Simulation summary

At the LAK on r²SCAN geometries level, a Ga atom (bonded to 4 O; 2.43 Å from the defect) at an O vacancy (charge +2; the missing O was bonded to 1 In, 1 Ga and 1 Zn; nearest metals In at 2.2 Å, Ga at 2.4 Å, Zn at 2.7 Å, Zn at 2.8 Å and In at 3.2 Å) in InGaZnO4 (amorphous) (remark: such values missed their lab check; a learned potential made the glass) shows a ⁷¹Ga quadrupolar coupling constant C_Q of -20.7 MHz.